DFT results

Crystal	Space group	Theory	Result
tetragonal AgCuOTe	P4/nmm	DFT-r2SCAN	plasma frequency 3.68 eV; rms Fermi velocity 5.02 ×10⁵ m/s; resistivity times mean free path 21.2 ×10⁻¹⁶ Ω m²; lowest plasma frequency 0.99 eV; highest plasma frequency 4.45 eV; resistivity times mean free path along best axis 15.2 ×10⁻¹⁶ Ω m²
orthorhombic ErCd3	Cmcm	DFT-r2SCAN	plasma frequency 4.83 eV; rms Fermi velocity 7.05 ×10⁵ m/s; resistivity times mean free path 15.8 ×10⁻¹⁶ Ω m²; lowest plasma frequency 3.97 eV; highest plasma frequency 5.57 eV; resistivity times mean free path along best axis 11.5 ×10⁻¹⁶ Ω m²
Mg2Pd6P	Immm	DFT-r2SCAN	plasma frequency 3.82 eV; rms Fermi velocity 4.52 ×10⁵ m/s; resistivity times mean free path 16.7 ×10⁻¹⁶ Ω m²; lowest plasma frequency 3.52 eV; highest plasma frequency 4.09 eV; resistivity times mean free path along best axis 14.3 ×10⁻¹⁶ Ω m²
CoFeN2	R3m	DFT-r2SCAN	plasma frequency 2.66 eV; rms Fermi velocity 2.32 ×10⁵ m/s; resistivity times mean free path 17.3 ×10⁻¹⁶ Ω m²; lowest plasma frequency 2.57 eV; highest plasma frequency 2.83 eV; resistivity times mean free path along best axis 14.9 ×10⁻¹⁶ Ω m²
orthorhombic Hf3FeIr2	Cmmm	DFT-r2SCAN	plasma frequency 4.41 eV; rms Fermi velocity 4.67 ×10⁵ m/s; resistivity times mean free path 12.9 ×10⁻¹⁶ Ω m²; lowest plasma frequency 4.28 eV; highest plasma frequency 4.66 eV; resistivity times mean free path along best axis 11.5 ×10⁻¹⁶ Ω m²
orthorhombic Y2BiWO8	Cmmm	DFT-r2SCAN	plasma frequency 2.45 eV; rms Fermi velocity 4.46 ×10⁵ m/s; resistivity times mean free path 40.2 ×10⁻¹⁶ Ω m²; lowest plasma frequency 0.17 eV; highest plasma frequency 3.56 eV; resistivity times mean free path along best axis 19.7 ×10⁻¹⁶ Ω m²
tetragonal Hf2MnCoIr2Al2	P-4m2	DFT-r2SCAN	plasma frequency 2.60 eV; rms Fermi velocity 3.73 ×10⁵ m/s; resistivity times mean free path 32.4 ×10⁻¹⁶ Ω m²; lowest plasma frequency 2.59 eV; highest plasma frequency 2.60 eV; resistivity times mean free path along best axis 32.3 ×10⁻¹⁶ Ω m²
tetragonal Ca2SnBi4	I4/mmm	r2SCAN+rVV10	plasma frequency 6.49 eV; rms Fermi velocity 10.5 ×10⁵ m/s; resistivity times mean free path 13.0 ×10⁻¹⁶ Ω m²; lowest plasma frequency 4.36 eV; highest plasma frequency 7.33 eV; resistivity times mean free path along best axis 10.6 ×10⁻¹⁶ Ω m²
orthorhombic Hf4Mn3Cu	Pmmm	DFT-r2SCAN	plasma frequency 4.17 eV; rms Fermi velocity 3.34 ×10⁵ m/s; resistivity times mean free path 10.7 ×10⁻¹⁶ Ω m²; lowest plasma frequency 3.29 eV; highest plasma frequency 5.26 eV; resistivity times mean free path along best axis 6.69 ×10⁻¹⁶ Ω m²
trigonal CoThI	P-3m1	r2SCAN+rVV10	plasma frequency 1.23 eV; rms Fermi velocity 2.63 ×10⁵ m/s; resistivity times mean free path 90.6 ×10⁻¹⁶ Ω m²; lowest plasma frequency 0.28 eV; highest plasma frequency 1.49 eV; resistivity times mean free path along best axis 61.7 ×10⁻¹⁶ Ω m²
Rb4NaHg3F12	Im-3m	DFT-r2SCAN	plasma frequency 1.27 eV; rms Fermi velocity 2.10 ×10⁵ m/s; resistivity times mean free path 68.5 ×10⁻¹⁶ Ω m²; spin polarisation of current -99 %
hexagonal NbVP	P-62m	DFT-r2SCAN	plasma frequency 1.85 eV; rms Fermi velocity 2.32 ×10⁵ m/s; resistivity times mean free path 34.7 ×10⁻¹⁶ Ω m²; lowest plasma frequency 1.61 eV; highest plasma frequency 2.25 eV; resistivity times mean free path along best axis 22.1 ×10⁻¹⁶ Ω m²